Calculated properties

CaIn₂O₄ (calcium indate) (Cmcm, orthorhombic) by DFT (r2SCAN) → incompressibility 154 GPa
MgSe₄Sn₂ (C2, monoclinic), 119Sn Mössbauer spectroscopy by r2SCAN+rVV10 → ⟨δ⟩ relative to CaSnO₃ or SnO₂ 2.66 mm/s
AlGe₄Ni₃Y₂ (P4̄m2, tetragonal) by DFT (r2SCAN) → mean Bader charge on yttrium atoms 1.72 e, mean Bader charge on nickel atoms -0.58 e, mean Bader charge on aluminum atoms 1.73 e, mean Bader charge on germanium atoms -0.86 e
Li₃S₄U (I4/mmm, tetragonal) by DFT (r2SCAN) → mean Bader charge on lithium atoms 0.90 e, mean Bader charge on uranium atoms 2.17 e, mean Bader charge on sulfur atoms -1.22 e